WVNb2C3 (R3m, #160); r2SCAN; lattice constant a 3.089 Å; length of lattice vector c 29.53 Å; volumetric mass density 9.325 g/cc; average nearest-neighbor distance 2.127 Å; shortest interatomic contact 2.021 Å
Al3Ga2In2P7 (R3m, #160), neutral gallium-site vacancy (site 2 of 2), simulation box of 42 atoms; r2SCAN; average nearest-neighbor outward relaxation at the defect site -0.018 Å; maximum host-atom displacement Δr_max 0.091 Å
Al3Pd2IrY3 (10-10) (P-62m, #189), 6.0-Å-thick slab; HISS; work function φ 2.9 eV
Ge6Si5C3 (Cm), N substituting for C (next to 4 Ge), 1 in 6; HSE06; electronic density of states near the Fermi level (within about 0.4 eV) 0.083 states/eV per atom